r²SCAN shifted to the HSE06 gap gives perovskite RhSmO3 (remark: 4f levels left out) a calculated onset energy in excess of the band gap Eg of 0.26 eV, a direct-transition absorption onset at α = 10 × 10⁴ cm⁻¹ of 2.94 eV, an α_direct at λ = 589 nm of 0.00 per μm and an ideal solar cell efficiency for a 0.5 μm thick absorber with direct absorption only of 9.2 %.
r²SCAN+rVV10 shifted to the HSE06 gap gives C20H14OS (P21/m) a calculated onset energy in excess of the band gap Eg of 0.02 eV, a direct-transition absorption onset at α = 10 × 10⁴ cm⁻¹ of 2.26 eV, an α_direct at λ = 589 nm of 1.1 per μm and an ideal solar cell efficiency for a 0.5 μm thick absorber with direct absorption only of 23.5 %.
r²SCAN shifted to the HSE06 gap predicts that Ba3CaBi2O9 (Immm) has a calculated onset energy in excess of the band gap Eg of 0.55 eV, a direct-transition absorption onset at α = 10 × 10⁴ cm⁻¹ of 2.98 eV, an α_direct at λ = 589 nm of 0.048 per μm and an ideal solar cell efficiency for a 0.5 μm thick absorber with direct absorption only of 11.1 %.
r²SCAN+rVV10 shifted to the HSE06 gap gives NbTlLiCl6 (P-31c) a calculated onset energy in excess of the band gap Eg of 0.09 eV, a direct-transition absorption onset at α = 10 × 10⁴ cm⁻¹ of 1.70 eV, an α_direct at λ = 589 nm of 0.00 per μm and an ideal solar cell efficiency for a 0.5 μm thick absorber with direct absorption only of 13.6 %.
r²SCAN shifted to the HSE06 gap + SOC gives BiTlGeS3 (P2_1/m) a calculated onset energy in excess of the band gap Eg of 0.41 eV, a direct-transition absorption onset at α = 10 × 10⁴ cm⁻¹ of 1.79 eV, an α_direct at λ = 589 nm of 23 per μm and an ideal solar cell efficiency for a 0.5 μm thick absorber with direct absorption only of 17.6 %.
r²SCAN+rVV10 shifted to the HSE06 gap gives Ga4SiSe7 (Pc) a calculated onset energy in excess of the band gap Eg of 0.27 eV, a direct-transition absorption onset at α = 10 × 10⁴ cm⁻¹ of 3.08 eV, an α_direct at λ = 589 nm of 0.00 per μm and an ideal solar cell efficiency for a 0.5 μm thick absorber with direct absorption only of 10.9 %.
r²SCAN+rVV10 shifted to the HSE06 gap gives BiK4F (Cmcm) a calculated onset energy in excess of the band gap Eg of 0.28 eV, a direct-transition absorption onset at α = 10 × 10⁴ cm⁻¹ of 1.80 eV, an α_direct at λ = 589 nm of 23 per μm and an ideal solar cell efficiency for a 0.5 μm thick absorber with direct absorption only of 20.5 %.
r²SCAN+rVV10 shifted to the HSE06 gap gives C21H14O2S (P2_1) a calculated onset energy in excess of the band gap Eg of 0.06 eV, a direct-transition absorption onset at α = 10 × 10⁴ cm⁻¹ of 1.84 eV, an α_direct at λ = 589 nm of 0.40 per μm and an ideal solar cell efficiency for a 0.5 μm thick absorber with direct absorption only of 15.5 %.
r²SCAN+U shifted to the HSE06 gap gives MoZrGaO6 (P4_2nm) a calculated onset energy in excess of the band gap Eg of 0.03 eV, a direct-transition absorption onset at α = 10 × 10⁴ cm⁻¹ of 3.54 eV, an α_direct at λ = 589 nm of 0.00 per μm and an ideal solar cell efficiency for a 0.5 μm thick absorber with direct absorption only of 12.3 %.
r²SCAN+rVV10 shifted to the HSE06 gap gives Ba2Sb2O2Se3 (C2/m) a calculated onset energy in excess of the band gap Eg of 0.05 eV, a direct-transition absorption onset at α = 10 × 10⁴ cm⁻¹ of 2.14 eV, an α_direct at λ = 589 nm of 6.3 per μm and an ideal solar cell efficiency for a 0.5 μm thick absorber with direct absorption only of 30.1 %.
r²SCAN shifted to the HSE06 gap predicts that W2NpNaO8 (I-4) has a calculated onset energy in excess of the band gap Eg of 0.05 eV, a direct-transition absorption onset at α = 10 × 10⁴ cm⁻¹ of 2.65 eV, an α_direct at λ = 589 nm of 0.00 per μm and an ideal solar cell efficiency for a 0.5 μm thick absorber with direct absorption only of 12.3 %.
r²SCAN shifted to the HSE06 gap predicts that Pu3NiCs2O12 (R-3m) has a calculated onset energy in excess of the band gap Eg of 0.04 eV, a direct-transition absorption onset at α = 10 × 10⁴ cm⁻¹ of 2.34 eV, an α_direct at λ = 589 nm of 0.00 per μm and an ideal solar cell efficiency for a 0.5 μm thick absorber with direct absorption only of 17.9 %.